Relaxed structures from a DFT study of P on Sb's site at the Ga core of the 30° Shockley partial in GaSb (F-43m)

They can include metastable forms and reference structures, such as a clean host or a free molecule. Learned potentials proposed many of the starting structures, and made any amorphous part.

The defect in the perfect supercell (Ga288PSb287, charge -2), relaxed in r2SCAN:
576
Lattice="22.5373 -21.2484 0 22.5373 21.2484 0 0 0 17.3492" pbc="T T T"
Sb 22.538 -18.594 -0.001
Ga 25.042 -17.706 0
Sb 17.531 -15.053 0
Sb 25.046 -15.051 -0.001
Ga 20.034 -14.166 0.001
Ga 27.55 -14.163 0
Sb 12.522 -11.51 0
Sb 20.035 -11.51 0
Sb 27.55 -11.509 -0.002
Ga 15.026 -10.623 0.002
Ga 22.539 -10.624 0.001
Sb 15.028 -7.967 0.001
Sb 22.544 -7.969 0.001
Ga 10.016 -7.082 0.002
Ga 17.532 -7.081 0.002
Ga 25.049 -7.084 0.002
Sb 10.017 -4.426 0
Sb 17.53 -4.424 0.001
Sb 25.046 -4.428 0
Sb 40.058 -4.432 -0.001
Ga 5.006 -3.54 0.001
Ga 12.52 -3.539 0.002
Ga 20.035 -3.54 0.002
Sb 5.009 -0.884 0
Sb 12.521 -0.883 0
Sb 20.035 -0.885 0.001
Sb 27.549 -0.889 0
Sb 35.059 -0.89 -0.001
Sb 42.567 -0.89 -0.001
Ga 7.512 0.005 0.001
Ga 15.023 0.007 0.002
Ga 22.539 0 0.002
Ga 30.054 -0.007 0.002
Ga 37.561 -0.005 0
Sb 30.053 2.649 0.001
Sb 7.515 2.662 -0.001
Sb 15.023 2.664 0
Sb 22.539 2.655 0.001
Sb 37.563 2.651 -0.001
Ga 17.528 3.545 0.002
Ga 25.043 3.54 0.002
Ga 32.555 3.539 0.002
Ga 40.066 3.539 0.001
Ga 10.017 3.551 0
Sb 10.019 6.208 -0.001
Sb 17.529 6.2 0
Sb 25.043 6.195 0.001
Sb 32.556 6.195 0.001
Ga 20.032 7.084 0.003
Ga 27.547 7.079 0.002
Ga 35.059 7.082 0.002
Sb 20.031 9.739 0
Sb 27.547 9.735 0.001
Ga 15.018 10.629 0.005
Ga 22.535 10.624 0.002
Ga 30.049 10.623 0.002
Sb 22.53 13.279 0
Sb 30.049 13.279 0
Ga 25.036 14.165 0.002
Sb 25.04 16.82 0
Ga 20.026 17.703 0
Ga 22.534 21.247 0
Sb 33.807 -7.969 2.111
Ga 28.844 -7.085 2.146
Ga 31.32 -3.584 2.146
Ga 21.286 -17.706 2.169
Sb 21.289 -15.051 2.168
Sb 28.8 -15.05 2.168
Ga 16.278 -14.166 2.17
Ga 23.793 -14.164 2.169
Sb 16.279 -11.51 2.169
Sb 23.796 -11.508 2.168
Sb 31.307 -11.506 2.165
Ga 11.269 -10.624 2.17
Ga 18.783 -10.623 2.171
Ga 26.3 -10.623 2.168
Sb 11.269 -7.968 2.17
Sb 18.786 -7.967 2.17
Sb 26.328 -7.968 2.155
Ga 13.774 -7.081 2.171
Ga 21.291 -7.082 2.171
Ga 36.307 -7.09 2.168
Sb 6.26 -4.427 2.168
Sb 13.774 -4.425 2.169
Sb 21.289 -4.427 2.169
Sb 28.806 -4.433 2.162
Sb 36.309 -4.432 2.165
Ga 8.763 -3.539 2.17
Ga 16.277 -3.537 2.171
Ga 23.793 -3.542 2.17
Ga 38.81 -3.543 2.17
Sb 1.251 -0.888 2.168
Sb 8.765 -0.883 2.168
Sb 16.277 -0.881 2.169
Sb 23.792 -0.887 2.17
Sb 31.314 -0.918 2.155
Sb 38.814 -0.888 2.168
Ga 3.754 0 2.17
Ga 11.268 0.006 2.17
Ga 18.781 0.002 2.171
Ga 26.296 -0.003 2.17
Ga 33.807 -0.006 2.168
Ga 41.317 -0.001 2.17
Sb 33.807 2.65 2.168
Sb 3.757 2.656 2.168
Sb 11.269 2.663 2.167
Sb 18.781 2.657 2.169
Sb 26.296 2.653 2.17
Sb 41.32 2.655 2.168
Ga 6.26 3.544 2.17
Ga 21.285 3.542 2.171
Ga 28.8 3.536 2.171
Ga 36.311 3.537 2.169
Ga 13.766 3.564 2.163
Sb 13.762 6.225 2.153
Sb 21.285 6.197 2.17
Sb 28.8 6.192 2.17
Sb 36.312 6.194 2.168
Ga 8.765 7.089 2.171
Ga 16.273 7.087 2.169
Ga 23.789 7.082 2.171
Ga 31.302 7.081 2.171
Sb 16.274 9.741 2.168
Sb 23.789 9.737 2.169
Sb 31.303 9.737 2.169
Ga 11.274 10.63 2.168
Ga 18.776 10.627 2.169
Ga 26.293 10.622 2.171
Sb 18.753 13.281 2.153
Sb 26.291 13.278 2.169
Ga 21.263 14.164 2.163
Ga 28.794 14.166 2.17
Sb 21.28 16.819 2.167
Ga 23.785 17.705 2.169
Sb 22.538 -18.593 4.337
Ga 25.041 -17.707 4.338
Sb 17.532 -15.051 4.337
Sb 25.044 -15.051 4.337
Ga 20.036 -14.164 4.338
Ga 27.547 -14.165 4.339
Sb 12.522 -11.511 4.337
Sb 20.038 -11.508 4.337
Sb 27.55 -11.51 4.337
Ga 15.026 -10.623 4.339
Ga 22.542 -10.623 4.338
Ga 30.054 -10.626 4.337
Sb 15.029 -7.967 4.338
Sb 22.555 -7.968 4.333
Sb 30.06 -7.972 4.333
Ga 10.014 -7.082 4.34
Ga 17.533 -7.08 4.341
Ga 25.065 -7.085 4.328
Ga 32.561 -7.087 4.309
Sb 10.016 -4.426 4.337
Sb 17.53 -4.423 4.339
Sb 25.05 -4.43 4.335
Sb 32.561 -4.435 4.333
Sb 40.065 -4.428 4.337
Ga 5.005 -3.542 4.338
Ga 12.52 -3.538 4.339
Ga 20.035 -3.54 4.34
Ga 27.554 -3.547 4.336
Ga 35.062 -3.544 4.337
Sb 5.008 -0.886 4.337
Sb 12.52 -0.882 4.337
Sb 20.035 -0.885 4.339
Sb 27.552 -0.892 4.335
Sb 35.061 -0.889 4.337
Sb 42.57 -0.887 4.337
Ga -0.001 0 4.338
Ga 7.511 0.001 4.339
Ga 15.022 0.011 4.337
Ga 22.539 -0.001 4.34
Ga 30.061 -0.021 4.328
Ga 37.563 -0.001 4.338
Sb 30.056 2.639 4.333
Sb 7.513 2.656 4.337
Sb 15.02 2.669 4.332
Sb 22.538 2.655 4.339
Sb 37.564 2.655 4.337
Ga 10.015 3.545 4.339
Ga 17.527 3.545 4.339
Ga 25.043 3.539 4.34
Ga 32.556 3.537 4.338
Ga 40.068 3.542 4.338
Sb 10.017 6.2 4.337
Sb 17.526 6.2 4.336
Sb 25.042 6.195 4.339
Sb 32.556 6.193 4.337
Ga 12.519 7.089 4.337
Ga 20.03 7.085 4.338
Ga 27.547 7.078 4.341
Ga 35.059 7.081 4.338
Sb 12.52 9.743 4.337
Sb 20.03 9.74 4.336
Sb 27.546 9.735 4.339
Ga 15.024 10.625 4.34
Ga 22.534 10.624 4.339
Ga 30.049 10.623 4.34
Sb 15.021 13.279 4.337
Sb 22.525 13.279 4.332
Sb 30.047 13.279 4.338
Ga 17.523 14.165 4.337
Ga 25.031 14.164 4.336
Sb 25.039 16.819 4.337
Ga 20.03 17.706 4.338
Ga 21.286 -17.706 6.507
Sb 21.288 -15.051 6.506
Sb 28.799 -15.051 6.506
Ga 16.279 -14.165 6.507
Ga 23.791 -14.165 6.507
Sb 16.28 -11.509 6.506
Sb 23.794 -11.509 6.506
Sb 31.304 -11.51 6.506
Ga 11.269 -10.625 6.507
Ga 18.784 -10.622 6.507
Ga 26.298 -10.625 6.507
Ga 33.806 -10.62 6.507
Sb 11.269 -7.968 6.506
Sb 18.794 -7.966 6.506
Sb 26.304 -7.97 6.506
Sb 33.804 -7.966 6.506
Ga 13.773 -7.081 6.507
Ga 21.302 -7.083 6.507
Ga 28.807 -7.084 6.506
Ga 36.306 -7.084 6.507
Sb 6.258 -4.428 6.506
Sb 13.774 -4.424 6.506
Sb 21.292 -4.427 6.506
Sb 28.803 -4.43 6.506
Sb 36.311 -4.429 6.506
Ga 8.762 -3.541 6.508
Ga 16.276 -3.533 6.508
Ga 23.796 -3.545 6.507
Ga 31.307 -3.549 6.506
Ga 38.814 -3.542 6.507
Sb 1.252 -0.887 6.506
Sb 8.764 -0.885 6.506
Sb 16.274 -0.875 6.507
Sb 23.795 -0.889 6.506
Sb 31.308 -0.895 6.506
Sb 38.815 -0.887 6.506
Ga 3.755 0 6.507
Ga 11.267 0.003 6.508
Ga 18.78 0.003 6.508
Ga 26.3 -0.005 6.507
Ga 33.809 -0.004 6.507
Ga 41.318 0 6.507
Sb 3.757 2.655 6.506
Sb 11.268 2.659 6.506
Sb 18.78 2.658 6.507
Sb 26.298 2.65 6.506
Sb 33.809 2.652 6.506
Sb 41.32 2.655 6.506
Ga 6.26 3.542 6.507
Ga 13.771 3.547 6.508
Ga 21.284 3.543 6.508
Ga 28.805 3.525 6.508
Ga 36.311 3.541 6.507
Sb 13.771 6.202 6.506
Sb 21.283 6.199 6.507
Sb 28.802 6.185 6.506
Sb 36.313 6.196 6.506
Ga 8.764 7.084 6.507
Ga 16.275 7.085 6.508
Ga 23.787 7.083 6.508
Ga 31.303 7.08 6.508
Sb 16.276 9.739 6.507
Sb 23.787 9.738 6.507
Sb 31.303 9.736 6.506
Ga 18.779 10.625 6.508
Ga 26.291 10.622 6.508
Sb 18.776 13.28 6.506
Sb 26.284 13.278 6.507
Ga 21.28 14.165 6.508
Ga 28.79 14.165 6.508
Sb 21.283 16.82 6.506
Ga 23.786 17.706 6.507
Sb 22.538 -18.593 8.675
Ga 25.041 -17.707 8.676
Sb 17.532 -15.051 8.675
Sb 25.043 -15.052 8.675
Ga 20.035 -14.164 8.676
Ga 27.546 -14.165 8.676
Sb 12.523 -11.511 8.675
Sb 20.037 -11.508 8.675
Sb 27.55 -11.511 8.675
Ga 15.026 -10.623 8.676
Ga 22.542 -10.623 8.677
Ga 30.054 -10.627 8.679
Sb 15.03 -7.967 8.674
Sb 22.555 -7.968 8.679
Sb 30.057 -7.972 8.676
Ga 10.015 -7.082 8.676
Ga 17.534 -7.08 8.674
Ga 25.064 -7.085 8.685
Ga 32.557 -7.085 8.701
Sb 10.017 -4.426 8.675
Sb 17.531 -4.423 8.674
Sb 25.049 -4.43 8.677
Sb 32.56 -4.433 8.676
Sb 40.064 -4.428 8.675
Ga 5.005 -3.542 8.677
Ga 12.52 -3.538 8.677
Ga 20.036 -3.54 8.676
Ga 27.552 -3.546 8.678
Ga 35.062 -3.544 8.679
Sb 5.007 -0.886 8.675
Sb 12.52 -0.882 8.676
Sb 20.035 -0.885 8.674
Sb 27.552 -0.891 8.677
Sb 35.061 -0.889 8.676
Sb 42.57 -0.887 8.675
Ga -0.001 -0.001 8.676
Ga 7.511 0.001 8.677
Ga 15.022 0.012 8.68
Ga 22.54 -0.001 8.675
Ga 30.06 -0.02 8.686
Ga 37.563 0 8.676
Sb 30.057 2.64 8.679
Sb 7.512 2.656 8.675
Sb 15.02 2.67 8.682
Sb 22.539 2.655 8.674
Sb 37.564 2.655 8.675
Ga 10.015 3.545 8.677
Ga 17.527 3.545 8.678
Ga 25.043 3.539 8.676
Ga 32.556 3.538 8.677
Ga 40.067 3.542 8.676
Sb 10.017 6.2 8.676
Sb 17.526 6.2 8.678
Sb 25.043 6.195 8.674
Sb 32.556 6.194 8.675
Ga 12.519 7.089 8.678
Ga 20.03 7.085 8.678
Ga 27.548 7.077 8.675
Ga 35.059 7.082 8.677
Sb 12.52 9.743 8.675
Sb 20.03 9.741 8.677
Sb 27.546 9.734 8.674
Ga 15.023 10.626 8.676
Ga 22.534 10.624 8.678
Ga 30.049 10.623 8.676
Sb 15.021 13.28 8.675
Sb 22.523 13.28 8.682
Sb 30.048 13.279 8.674
Ga 17.523 14.165 8.678
Ga 25.03 14.164 8.68
Sb 25.038 16.82 8.676
Ga 20.03 17.706 8.677
Ga 21.285 -17.707 10.845
Sb 21.288 -15.051 10.844
Sb 28.799 -15.05 10.844
Ga 16.278 -14.166 10.845
Ga 23.792 -14.164 10.846
Sb 16.279 -11.51 10.843
Sb 23.795 -11.509 10.844
Sb 31.306 -11.505 10.849
Ga 11.269 -10.624 10.844
Ga 18.783 -10.623 10.845
Ga 26.299 -10.623 10.846
Sb 11.27 -7.968 10.843
Sb 18.786 -7.967 10.842
Ga 13.774 -7.081 10.844
Ga 21.291 -7.082 10.844
Ga 36.304 -7.09 10.846
Sb 6.26 -4.427 10.844
Sb 13.774 -4.425 10.843
Sb 21.289 -4.427 10.843
Sb 28.805 -4.432 10.848
Sb 36.308 -4.433 10.849
Ga 8.763 -3.539 10.845
Ga 16.277 -3.538 10.844
Ga 23.793 -3.542 10.846
Ga 38.808 -3.543 10.844
Sb 1.25 -0.888 10.844
Sb 8.765 -0.882 10.844
Sb 16.277 -0.881 10.844
Sb 23.792 -0.887 10.844
Sb 38.814 -0.888 10.844
Ga 3.754 0 10.845
Ga 11.268 0.006 10.846
Ga 18.782 0.002 10.845
Ga 26.296 -0.003 10.846
Ga 33.808 -0.005 10.847
Ga 41.317 -0.001 10.845
Sb 3.756 2.656 10.844
Sb 11.268 2.663 10.846
Sb 18.781 2.657 10.844
Sb 26.297 2.652 10.844
Sb 33.808 2.65 10.844
Sb 41.319 2.655 10.844
Ga 6.26 3.544 10.845
Ga 21.286 3.541 10.845
Ga 28.801 3.536 10.844
Ga 36.311 3.538 10.846
Sb 21.285 6.197 10.844
Sb 28.8 6.192 10.843
Sb 36.312 6.194 10.844
Ga 8.764 7.09 10.844
Ga 16.273 7.087 10.848
Ga 23.79 7.082 10.845
Ga 31.303 7.081 10.844
Sb 16.274 9.741 10.845
Sb 23.789 9.737 10.844
Sb 31.303 9.737 10.843
Ga 11.274 10.633 10.846
Ga 18.776 10.627 10.848
Ga 26.293 10.621 10.844
Sb 26.291 13.278 10.844
Ga 28.795 14.166 10.845
Sb 21.279 16.819 10.846
Ga 23.784 17.705 10.846
Sb 26.326 -7.969 10.856
Sb 33.803 -7.966 10.898
Ga 28.84 -7.084 10.865
Ga 31.317 -3.581 10.865
Sb 31.314 -0.916 10.856
Ga 13.766 3.565 10.854
Sb 13.761 6.227 10.861
Sb 18.75 13.281 10.861
Ga 21.262 14.163 10.854
Sb 22.537 -18.594 13.013
Ga 25.041 -17.706 13.014
Sb 17.531 -15.053 13.012
Sb 25.045 -15.051 13.013
Ga 20.034 -14.166 13.013
Ga 27.548 -14.163 13.015
Sb 12.523 -11.51 13.012
Sb 20.036 -11.51 13.012
Sb 27.549 -11.509 13.013
Ga 15.026 -10.623 13.013
Ga 22.54 -10.624 13.013
Ga 30.049 -10.619 13.019
Sb 15.028 -7.968 13.012
Sb 22.545 -7.969 13.011
Sb 30.108 -7.969 13.041
Ga 10.016 -7.082 13.013
Ga 17.532 -7.081 13.013
Ga 25.05 -7.084 13.013
Sb 32.575 -4.482 13.042
Sb 10.017 -4.426 13.012
Sb 17.53 -4.424 13.012
Sb 25.047 -4.429 13.013
Sb 40.057 -4.432 13.013
Ga 5.007 -3.54 13.014
Ga 12.521 -3.539 13.013
Ga 20.035 -3.541 13.013
Ga 27.55 -3.545 13.018
Ga 35.053 -3.544 13.019
Sb 5.009 -0.884 13.012
Sb 12.521 -0.883 13.012
Sb 20.035 -0.885 13.012
Sb 27.549 -0.89 13.013
Sb 35.059 -0.89 13.013
Sb 42.566 -0.89 13.013
Ga 7.512 0.005 13.014
Ga 15.024 0.007 13.014
Ga 22.539 0 13.014
Ga 30.054 -0.008 13.013
Ga 37.561 -0.004 13.015
Sb 30.054 2.649 13.011
Sb 7.514 2.662 13.013
Sb 15.023 2.664 13.013
Sb 22.539 2.655 13.012
Sb 37.564 2.651 13.013
Ga 17.529 3.545 13.014
Ga 25.043 3.54 13.013
Ga 32.555 3.539 13.013
Ga 40.066 3.539 13.014
Ga 10.017 3.551 13.016
Sb 10.017 6.208 13.013
Sb 17.529 6.2 13.013
Sb 25.043 6.195 13.012
Sb 32.556 6.195 13.012
Ga 12.506 7.128 13.037
Ga 20.033 7.084 13.014
Ga 27.547 7.079 13.013
Ga 35.059 7.082 13.013
Sb 20.031 9.739 13.013
Sb 27.547 9.735 13.012
Sb 12.502 9.797 13.042
Ga 15.019 10.629 13.011
Ga 22.535 10.623 13.014
Ga 30.05 10.623 13.013
Sb 14.964 13.278 13.042
Sb 22.53 13.279 13.013
Sb 30.049 13.279 13.012
Ga 17.482 14.165 13.037
Ga 25.036 14.164 13.014
Sb 25.04 16.82 13.012
Ga 20.025 17.703 13.016
Ga 22.533 21.247 13.014
Ga 32.657 -7.155 13.189
Ga 21.28 -17.713 15.182
Sb 21.285 -15.056 15.18
Sb 28.819 -15.025 15.18
Ga 16.278 -14.166 15.182
Ga 23.789 -14.168 15.182
Sb 16.279 -11.51 15.181
Sb 23.791 -11.512 15.18
Sb 31.338 -11.454 15.18
Ga 11.269 -10.624 15.182
Ga 18.783 -10.623 15.182
Ga 26.294 -10.625 15.181
Ga 33.803 -10.401 15.181
Sb 11.27 -7.968 15.181
Sb 18.786 -7.967 15.181
Sb 26.3 -7.97 15.181
P 33.806 -7.968 15.18
Ga 36.1 -7.155 15.181
Ga 13.774 -7.081 15.182
Ga 21.291 -7.082 15.182
Ga 28.804 -7.091 15.179
Sb 36.27 -4.48 15.18
Sb 6.26 -4.427 15.181
Sb 13.774 -4.425 15.181
Sb 21.288 -4.427 15.181
Sb 28.807 -4.434 15.181
Ga 38.783 -3.581 15.182
Ga 8.763 -3.54 15.182
Ga 16.277 -3.537 15.182
Ga 23.792 -3.542 15.182
Ga 31.312 -3.546 15.179
Sb 1.254 -0.883 15.18
Sb 8.765 -0.884 15.181
Sb 16.277 -0.881 15.181
Sb 23.792 -0.887 15.181
Sb 31.305 -0.891 15.181
Sb 38.798 -0.915 15.18
Ga 3.759 0.008 15.182
Ga 11.268 0.004 15.182
Ga 18.781 0.002 15.183
Ga 26.296 -0.002 15.182
Ga 33.807 -0.002 15.182
Ga 41.303 -0.016 15.183
Sb 41.313 2.643 15.18
Sb 3.765 2.665 15.18
Sb 11.269 2.66 15.181
Sb 18.782 2.657 15.181
Sb 26.296 2.653 15.181
Sb 33.808 2.653 15.181
Ga 21.286 3.542 15.183
Ga 28.8 3.536 15.182
Ga 36.311 3.54 15.182
Ga 6.27 3.562 15.182
Ga 13.77 3.552 15.183
Sb 13.771 6.21 15.182
Sb 21.286 6.197 15.182
Sb 28.8 6.192 15.181
Sb 36.312 6.196 15.181
Ga 8.79 7.125 15.182
Ga 16.276 7.089 15.183
Ga 23.79 7.082 15.183
Ga 31.303 7.081 15.182
Sb 16.271 9.743 15.181
Sb 23.789 9.737 15.181
Sb 31.303 9.737 15.181
Ga 18.776 10.623 15.183
Ga 26.293 10.622 15.182
Sb 18.77 13.278 15.182
Sb 26.291 13.278 15.181
Ga 21.276 14.166 15.183
Ga 28.795 14.165 15.182
Sb 21.283 16.821 15.181
Ga 23.788 17.709 15.182
Ga 32.657 -7.156 17.172
Ga 30.051 -10.621 17.345
Sb 30.109 -7.971 17.314
Sb 32.577 -4.481 17.314
Ga 27.55 -3.544 17.346
Ga 35.056 -3.544 17.345
Ga 12.507 7.129 17.33
Sb 12.502 9.797 17.317
Sb 14.965 13.279 17.317
Ga 17.482 14.163 17.33
